r2SCAN predicts that the (B_Ga–N_i) defect complex in α-GaN (charge -1, Cs symmetry, local vibrational mode: the 5th highest of 10) (remark: may lie within the host's longitudinal optical band) has a share of the mode's kinetic energy (on an N 1.65 Å from the defect's B) of 0.41, a share of the mode's kinetic energy (on an N 1.48 Å from the defect's N) of 0.21, a share of the mode's kinetic energy (on the defect's B) of 0.10, a share of the mode's kinetic energy (on the defect's N) of 0.07, a share of the mode's kinetic energy (on an N 1.69 Å from the defect's B) of 0.06 and a share of the mode's kinetic energy (on an N 1.70 Å from the defect's B) of 0.05.